With DFT (r2SCAN), we obtain for OTeZr [P4/nmm] (remark: without LO-TO splitting) a top zone-centre optical mode of 546 1/cm.